Simulation summary

orthorhombic GeSb4Te6I2 [C222_1, #20] by HSE06 → computed band gap Eg 0.56 eV
triclinic Zr7MgO15 [P-1, #2] by r2SCAN → cell volume per atom 11.6 Å3/atom
trigonal SnAu3Sc3Ge2 (10-11) surface [P3m1, #156] by r2SCAN (remark: may be polar) → surface energy 1.35 J/m²
cubic Co7Mn [Fm-3m, #225] by r2SCAN → magnetic moment 1.98 μ_B/atom
tetragonal ZnMgO2 [P-4m2, #115], temperature: 300 by r2SCAN → lattice thermal conductivity κL in the c direction at 300 K from the phonon BTE with the r2SCAN functional 33.70 W/m-K
Nd2MoO6 [C2/c] by HSE06 (remark: 4f levels left out) → computed direct gap Eg^dir 3.54 eV
chalcopyrite ZnGeSb2 [I-42d, #122] by r2SCAN+rVV10 → magnetic moment 0.00 μ_B/atom
hexagonal Al4HfC4 [P6_3mc, #186] by HSE06 → computed band gap Eg 0.64 eV
half-Heusler TiNiSn [F-43m] by phonons at Γ and the response to a field (r2SCAN) → εs (AMSET input) 28.5, effective energy of the polar optical phonons 36 meV
hexagonal Mo3Al2N6 (0001) surface [P6_3/mcm, #193] by r2SCAN+rVV10 → electron work function 3.38 eV
rhombohedral NbTiAgCaO6 [R3, #146] by r2SCAN → ρ 5.38 g cm⁻³, cohesion energy 6.06 eV/atom
tetragonal Be3GeP2S2 [P-4m2, #115], temperature: 300 by r2SCAN → maximum directional lattice thermal conductivity at 300 K from the Boltzmann transport equation with r2SCAN 67.93 W/m-K, average lattice thermal conductivity κL at 300 K without isotope scattering (Boltzmann transport equation, r2SCAN) 59.76 W/m-K, r2SCAN BTE 4ph share of heat-carrying phonon scattering at T = 300 K 4.1 %, phonon mean free path at 50% cumulative lattice thermal conductivity at 300 K (BTE, r2SCAN) 135.3 nm, lattice contribution to the thermal conductivity along a at 300 K (Boltzmann transport, r2SCAN functional) 67.93 W/m-K, b-axis κl at T = 300 K obtained by solving the BTE with the r²SCAN functional 67.93 W/m-K
cubic Sn2K2O3 by r2SCAN+rVV10 → ρ 4.26 g cm⁻³, formation energy with respect to competing phases -50 meV per atom, cohesion energy 4.11 eV/atom [experiment: Sn2K2O3 (rhombohedral, R-3m): density 3.98 g/cm³]
trigonal GaSiCN [P3m1, #156] by HSE06 → computed direct gap Eg^dir 3.93 eV, ρ 4.77 g cm⁻³
orthorhombic ZnCdK2P2 [Pmma, #51], temperature: 300 by r2SCAN+rVV10 → lattice thermal conductivity κL in the c direction at 300 K from the phonon BTE with the r2SCAN functional 3.14 W/m-K
orthorhombic Tl2GeTe4 (201) surface [Pnma, #62] by r2SCAN+rVV10 → surface energy 0.33 J/m²